Computed values

With r²SCAN+rVV10, we obtain for the reaction O-AlCl2* + H2 → O-AlHCl* + HCl (co-reactant's ligand exchange; following O-H* + AlCl3 → O-AlCl2* + HCl; the grafted Al is bonded to one O and one OH of the surface) on α-cristobalite SiO2(101) with 4.9 single silanols per nm² (1.63 nm² cell) a newly formed Al–H bond distance in the final state of 1.58 Å.